We ran PBEsol on HSE06 geometries on As replacing O in m-ZrO2 (charge +2, spin 1/2, on the O site with 3 Zr at a mean 2.09 Å, about C1 symmetry, nucleus: Zr with 6 O at 2.05 to 2.21 Å and 1 As at 2.58 Å, 2.58 Å from the atom with the most spin) (remark: this charge is never the stable one; the isotropic part is numerically unsure by about 3 MHz; the isotropic part lacks core polarization) and found that its ⁹¹Zr Fermi contact term A_iso is -4.23 MHz. We ran DD-PBE0 on HSE06 geometries on an O monovacancy adjacent to Al replacing Hf in HfZrO4 (hafnium zirconium oxide) (space group Pc) (polar orthorhombic phase, Hf and Zr in alternate (001) planes, charge +2, spin 1/2, on the O site with 2 Hf and 2 Zr at a mean 2.19 Å, about C1 symmetry, nucleus: Zr with 6 O at 2.01 to 2.23 Å, 3.22 Å from the atom with the most spin) (remark: the isotropic part is numerically unsure by about 3 MHz; the isotropic part lacks core polarization) and found that its ⁹¹Zr Fermi contact term A_iso is 2.99 MHz.